Computed values

[r²SCAN] Ti3C (titanium carbide) (space group Immm): electrons per atom (filled shells, Ti 3d) = 2.8, band centre from the Fermi level (filled shells, Ti 3d) = -1.54 eV, electrons per atom (filled shells, C 2p) = 3.4, band centre from the Fermi level (filled shells, C 2p) = -3.55 eV
[r²SCAN] In2O7Te2 (space group C2/c): electrons per atom (filled shells, In 5s) = 0.5, band centre from the valence band top (filled shells, In 5s) = -5.49 eV, electrons per atom (filled shells, In 5p) = 0.7, band centre from the valence band top (filled shells, In 5p) = -3.85 eV, electrons per atom (filled shells, Te 5s) = 1.4, band centre from the valence band top (filled shells, Te 5s) = -8.39 eV
[r2SCAN+rVV10] CuAuAl2Te4 (copper gold aluminum telluride) (space group I-4): electrons per atom (filled shells, Cu 3d) = 9.8, band centre from the valence band top (filled shells, Cu 3d) = -2.09 eV, electrons per atom (filled shells, Au 5d) = 9.8, band centre from the valence band top (filled shells, Au 5d) = -3.77 eV, electrons per atom (filled shells, Al 3p) = 1.8, electrons per atom (filled shells, Te 5s) = 1.7
[r²SCAN] Ag-Au-Ga compound AgAuGa (space group P-6m2): electrons per atom (filled shells, Ag 4d) = 9.8, band centre from the Fermi level (filled shells, Ag 4d) = -5.05 eV, electrons per atom (filled shells, Au 5d) = 9.6, band centre from the Fermi level (filled shells, Au 5d) = -5.15 eV, electrons per atom (filled shells, Ga 4s) = 1.4, band centre from the Fermi level (filled shells, Ga 4s) = -6.61 eV
[r²SCAN] Hf3Co4Zn (space group R-3m): electrons per atom (filled shells, Hf 5d) = 3.3, band centre from the Fermi level (filled shells, Hf 5d) = -2.49 eV, electrons per atom (filled shells, Co 3d) = 7.9, band centre from the Fermi level (filled shells, Co 3d) = -1.93 eV, electrons per atom (filled shells, Zn 3d) = 9.9, band centre from the Fermi level (filled shells, Zn 3d) = -6.94 eV
[r²SCAN] Pu5Ga3 (space group I4/mcm): electrons per atom (filled shells, Pu 6d) = 2.2, band centre from the Fermi level (filled shells, Pu 6d) = -2.07 eV, electrons per atom (filled shells, Pu 5f) = 5.4, band centre from the Fermi level (filled shells, Pu 5f) = -1.04 eV, electrons per atom (filled shells, Ga 4s) = 0.9, band centre from the Fermi level (filled shells, Ga 4s) = -6.08 eV
[r²SCAN] HgRuF6 (mercury ruthenium fluoride) (space group P-1): electrons per atom (filled shells, Hg 5d) = 9.9, band centre from the valence band top (filled shells, Hg 5d) = -5.80 eV, electrons per atom (filled shells, Ru 4d) = 5.5, band centre from the valence band top (filled shells, Ru 4d) = -4.09 eV, electrons per atom (filled shells, F 2p) = 5.6, band centre from the valence band top (filled shells, F 2p) = -4.97 eV
[r²SCAN] La-Cu-Al compound LaCuAl (space group P-62m): electrons per atom (filled shells, Al 3p) = 2.3, band centre from the Fermi level (filled shells, Al 3p) = -2.29 eV
[r²SCAN] Ti-Zn compound TiZn15 (space group P-6m2): electrons per atom (filled shells, Ti 3d) = 3.6, band centre from the Fermi level (filled shells, Ti 3d) = -1.50 eV, electrons per atom (filled shells, Zn 3d) = 10, band centre from the Fermi level (filled shells, Zn 3d) = -8.02 eV
[r²SCAN] K2GaF5 (space group C2/m): electrons per atom (filled shells, K 3p) = 6.0, band centre from the valence band top (filled shells, K 3p) = -9.17 eV, electrons per atom (filled shells, Ga 4s) = 0.4, band centre from the valence band top (filled shells, Ga 4s) = -4.61 eV, electrons per atom (filled shells, Ga 4p) = 0.6, band centre from the valence band top (filled shells, Ga 4p) = -2.62 eV
[r²SCAN] ordered SrAg3In0.5Ga0.5 (space group C2/m): electrons per atom (filled shells, Ga 4s) = 1.5, band centre from the Fermi level (filled shells, Ga 4s) = -6.52 eV, electrons per atom (filled shells, Ga 4p) = 3.0, band centre from the Fermi level (filled shells, Ga 4p) = -2.26 eV
[r²SCAN] V5Se4S4 (space group C2/m): electrons per atom (filled shells, V 3d) = 3.7, band centre from the valence band top (filled shells, V 3d) = -2.16 eV, electrons per atom (filled shells, Se 4p) = 4.5, band centre from the valence band top (filled shells, Se 4p) = -3.13 eV, electrons per atom (filled shells, S 3p) = 4.7, band centre from the valence band top (filled shells, S 3p) = -3.66 eV
[r2SCAN+rVV10] C16H18NPS2 (space group P-1): electrons per atom (filled shells, C 2p) = 2.9, band centre from the valence band top (filled shells, C 2p) = -5.00 eV, electrons per atom (filled shells, H 1s) = 0.7, band centre from the valence band top (filled shells, H 1s) = -5.72 eV, electrons per atom (filled shells, P 3p) = 2.3, band centre from the valence band top (filled shells, P 3p) = -5.84 eV
[r²SCAN] Y-Ru-Ag compound Y3RuAg (space group C2/m): electrons per atom (filled shells, Y 4d) = 2.0, band centre from the Fermi level (filled shells, Y 4d) = -1.73 eV, electrons per atom (filled shells, Ru 4d) = 7.5, band centre from the Fermi level (filled shells, Ru 4d) = -2.09 eV, electrons per atom (filled shells, Ag 4d) = 9.8, band centre from the Fermi level (filled shells, Ag 4d) = -5.09 eV
[r²SCAN] Fr2TlCuF6 (francium thallium copper fluoride) (space group Fm-3m): electrons per atom (filled shells, F 2p) = 5.7, band centre from the valence band top (filled shells, F 2p) = -2.80 eV
[r²SCAN] Zr-Mn-Ga compound ZrMn6Ga6 (space group Imm2): electrons per atom (filled shells, Ga 4p) = 2.4, band centre from the Fermi level (filled shells, Ga 4p) = -3.37 eV
[r²SCAN] Zr-Ti-Bi compound Zr2TiBi (space group P4/mmm): electrons per atom (filled shells, Zr 4d) = 3.2, band centre from the Fermi level (filled shells, Zr 4d) = -1.80 eV, electrons per atom (filled shells, Ti 3d) = 2.9, band centre from the Fermi level (filled shells, Ti 3d) = -1.27 eV, electrons per atom (filled shells, Bi 6s) = 1.6, band centre from the Fermi level (filled shells, Bi 6s) = -11.88 eV
[r²SCAN] K3AsO3S (space group R3c): electrons per atom (filled shells, O 2p) = 5.1, band centre from the valence band top (filled shells, O 2p) = -1.73 eV, electrons per atom (filled shells, S 3p) = 4.9, band centre from the valence band top (filled shells, S 3p) = -0.64 eV
[r²SCAN] Bi2TbO4Cl (space group P4/mmm): electrons per atom (filled shells, O 2p) = 5.0, band centre from the valence band top (filled shells, O 2p) = -2.23 eV, electrons per atom (filled shells, Cl 3p) = 5.6, band centre from the valence band top (filled shells, Cl 3p) = -1.94 eV
[r2SCAN+rVV10] C16H16Cl2N2O3 (space group P-1): electrons per atom (filled shells, N 2p) = 3.4, band centre from the valence band top (filled shells, N 2p) = -5.27 eV, electrons per atom (filled shells, Cl 3p) = 5.1, band centre from the valence band top (filled shells, Cl 3p) = -3.47 eV
[r2SCAN+U] In2UCl6 (space group P21/c): electrons per atom (filled shells, In 5s) = 1.9, band centre from the valence band top (filled shells, In 5s) = -1.79 eV, electrons per atom (filled shells, In 5p) = 0.7, electrons per atom (filled shells, U 6d) = 2.1, electrons per atom (filled shells, U 5f) = 2.8, band centre from the valence band top (filled shells, U 5f) = -0.77 eV
[r²SCAN] BVO (BiVO4) (space group Cmcm): electrons per atom (filled shells, O 2p) = 4.8, band centre from the valence band top (filled shells, O 2p) = -3.04 eV
[r2SCAN+rVV10] Cs3Rb3CdI8 (cesium rubidium cadmium iodide) (space group R-3m): electrons per atom (filled shells, Cs 5p) = 6.0, band centre from the valence band top (filled shells, Cs 5p) = -7.04 eV, electrons per atom (filled shells, Rb 4p) = 6.0, band centre from the valence band top (filled shells, Rb 4p) = -9.51 eV, electrons per atom (filled shells, Cd 4d) = 10, band centre from the valence band top (filled shells, Cd 4d) = -7.16 eV
[r²SCAN] Ti-Pt-Ga compound TiPtGa (space group P6_3/mmc): electrons per atom (filled shells, Ga 4p) = 2.5, band centre from the Fermi level (filled shells, Ga 4p) = -3.73 eV